Simulation summary

When a Zn atom (bonded to 4 O and 1 H; to 4 O without the defect; 1.93 Å from the defect) at an O vacancy holding one H (charge -1; as H on metal; the missing O was bonded to 1 In and 3 Zn; nearest metals Zn at 1.6 Å, Zn at 1.9 Å, In at 2.1 Å, Zn at 2.5 Å and Zn at 3.1 Å) in non-crystalline In-Zn oxide of metal composition In:Zn = 1:5 is calculated with DFT (r2SCAN) (remark: not checked against measurements; a learned potential made the glass; it may ionize in a larger cell; metals trap two of the electrons, and in HSE06 such forms are almost never as stable as charge +1; without the cell's charged background, about 0.2 eV higher per unit of positive charge; with the core hole its sign may differ), the Zn 1s binding energy shift without final-state effects, relative to the Zn average in the defect-free film is 0.32 eV and the Zn 1s binding energy shift in the initial-state approximation, relative to the same atom without the defect is -0.28 eV.
We ran DFT (r2SCAN) on an H atom (neighbours Ga at 1.57 Å (which has 4 O); nearest O at 2.60 and 2.63 Å) at an O vacancy holding two H (charge +2; as one H on metal and a hydroxyl; the missing O was bonded to 3 Ga; nearest metals Ga at 1.8 Å, Ga at 2.3 Å, Ga at 2.7 Å, Ga at 3.0 Å and Ga at 3.0 Å) in non-crystalline In-Ga oxide of metal composition In:Ga = 1:2 (remark: such values missed their lab check, which had only other elements; a learned potential made the glass) and found that its quadrupolar coupling C_Q(²H) is 0.073 MHz and its quadrupolar asymmetry is 0.09.
When a vacancy–zirconium defect pair (VGa–ZrGa) in monoclinic gallia (first Ga site 4-coordinate by O, mean 1.84 Å, second Ga site 4-coordinate by O, mean 1.84 Å, spin-only moments 2 μB (charge +2) and 1 μB (charge +1)) is calculated with DD-r2SCAN (remark: the same atoms are lower as another defect; one charge is never the lowest (negative U); the pair isn't bound at some charges; the carrier changes its orbital on the way; one vibration describes it poorly; from an extrapolated curve; such barriers missed their lab check, and real ones can be far lower), the classical barrier for electron capture at charge state +2 (configuration-coordinate diagram) is 0.16 eV.
When the reaction Zr(N2H4)* + N2H4(g) → Zr(N2H4)2* at a top Zr atom (originally bonded to 6 F; already out on the surface, 6.4 Å from its lattice site) on fluorinated monoclinic ZrO2(-111), with 18.0 F per nm² (in a rebuilt form of the surface, 1.33 nm² cell) is calculated with ωB97M-V//r2SCAN+rVV10 (remark: not checked against measurements; a state may be metastable; includes a rearrangement of the surface; the surface has many rebuilt forms, and lower ones may exist; the surface is metastable, as it has a lower form), the ΔE_uptake of the ligand is -1.97 eV.
When a silver dopant on a titanium site (AgTi) in tetragonal strontium titanium oxide in I4/mcm (charge 0, spin 1/2, about C1 symmetry, nucleus: Ag with 6 O at 1.97 to 2.11 Å, part of the defect and with the most spin) is calculated with r2SCAN on HSE06 geometries (remark: transition-metal guests' couplings missed their lab check; this charge is never the stable one; some of the distortion may be the host's own; the orbital term is left out, and may be large), the axial component b of the ¹⁰⁷Ag hyperfine tensor (A∥ = A_iso + 2b) is -23.7 MHz.
We ran DFT-LDA on AbbA BaaB AbbA BaaB-stacked 4-layer GaS (stacking notation starts at the bottom, capitals mark anions) (remark: not checked against measurements; the LDA lacks long-range dispersion) and found that its binding energy per interface between layers is 8.46 meV Å⁻².
When the reaction Ga(CH3)2* → GaCH3* + CH3* (decomposition of an adsorbed fragment; the group's CH3 moves to a surface Al atom that is three or more bonds from its site, and its Ga atom bonds to a surface As atom that is two bonds from its site) at two bonded surface atoms (Al-CH3 and As-Ga(CH3)2) on otherwise clean AlAs(110) surface (1.36 nm² surface cell) is calculated with r2SCAN+rVV10, the r(C-Al), bond formed, in the product geometry is 1.97 Å and the r(Ga-As), bond formed, in the product geometry is 2.51 Å.
We ran r2SCAN-D4//ωB97X-D3(BJ) on the reactant complex of the gas-phase abstraction Ru(C2H5)Cp(CO)2 + Br → Ru(CH3CH)Cp(CO)2 + HBr (doublet) (remark: not checked against measurements) and found that its enthalpy minus the summed enthalpies of the isolated reactants, all at 298 K is -78.0 kJ mol⁻¹.
We ran r2SCAN+rVV10 on monolayer NbOClI in the NbOI2 structure with alternating Cl and I bridges and metal–metal dimers across the Cl bridges (structure relaxed starting from a polar configuration) (remark: not checked against measurements) and found that its min. Nb-O bond length (Nb CN 6) is 1.83 Å, its longest Nb–O bond length (6-fold coordinated Nb) is 2.04 Å, its r(Nb–Cl) at the 6-coordinate Nb site is 2.45 Å and its r(Nb–I) at the 6-coordinate Nb site is 2.88 Å.
When a nitrogen dopant on an oxygen site (NO) in C-type yttrium(III) oxide (total magnetic moment 2 μB for q = +3 and 1 μB for q = +2) is calculated with hybrid DFT (HSE06) (remark: it has rearranged away from the named sites; one charge is never the lowest (negative U)), the ΔQ (+3/+2) is 2.51 amu^½ Å and the ΔR_max between charge states +3 and +2 is 0.17 Å.
We ran DFT (r2SCAN) on an O atom (bonded to 4 Zn; 3.03 Å from the defect) at interstitial H (charge +1; as a hydroxyl; nearest metals Ga at 2.4 Å, In at 2.5 Å, Zn at 2.6 Å, Zn at 2.7 Å and In at 3.2 Å) in amorphous In-Ga-Zn-O (In:Ga:Zn = 2:1:3) (remark: not checked against measurements; a learned potential made the glass; includes a lasting rearrangement of the glass; without the cell's charged background, about 0.2 eV higher per unit of positive charge; with the core hole its sign may differ) and found that its O 1s binding energy shift without final-state effects, relative to the O average in the defect-free film is 0.17 eV and its O 1s binding energy shift in the initial-state approximation, relative to the same atom without the defect is 0.22 eV.
When Pd on Si's site in β-Si3N4 in P63/m (charge -3, spin 1/2, about C1 symmetry, nucleus: N with 3 Si at 1.72 to 1.80 Å, 3.03 Å from the atom with the most spin) is calculated with hybrid DFT (HSE06), the l = 1 component of the spin population in the atom's PAW sphere is 0.004 electrons.
When [Cu(NO3)3(H2O)2]⁻(aq) (square pyramidal, doublet, ligand bound by 3 O; ligand, in any protonation state: nitrate) is calculated with B3LYP-D4/C-PCM with no outer waters, the highest harmonic vibrational frequency is 3832 cm^-1.
We ran HSE06 on r2SCAN geometries on an O atom (bonded to 3 In and 1 Ga; 3.03 Å from the defect) at an O vacancy holding one H (charge +1; as H on metal; the missing O was bonded to 4 In; nearest metals In at 2.2 Å, In at 2.2 Å, In at 2.4 Å, In at 2.6 Å and In at 3.6 Å) in non-crystalline In-Ga oxide of metal composition In:Ga = 2:1 (remark: such values missed their lab check; a learned potential made the glass) and found that its ¹⁷O quadrupole coupling C_Q (eQV_zz/h) is 3.03 MHz.
When the reaction Si-O + HBr → Si-Br + H-O of one molecule with one Si-O bond in borophosphosilicate glass (Si28B6P4O75, B:P:Si = 3:2:14) (at one 1.62 Å bond picked for a low transition state, with the attacked Si bonded to 4 O, and the leaving O to 1 B and 1 Si at an angle of 123° to the bond, with the molecule beside it, before it reacts) is calculated with r2SCAN+rVV10 (remark: the glass is a bond-switching model), the atoms-in-molecules (AIM) charge on the Si undergoing attack is 3.26 e, the net Bader charge on the departing O is -1.62 e, the Bader charge q of the Br from the incoming molecule is -0.17 e and the transferred-H Bader charge is 0.20 e.
When the etch step (*O)(*Si)(*SiF)SiF + F2(g) → (*O)(*SiF)SiF2 + *SiF (F2 breaking the Si-Si back bond; O inserted in one of its back bonds) on Si(100)-(2×1), with one F on each dimer atom (1.18 nm² cell) is calculated with r2SCAN+rVV10 (remark: not checked against measurements), the relative energy of the product (separated reactants = 0) is -7.83 eV.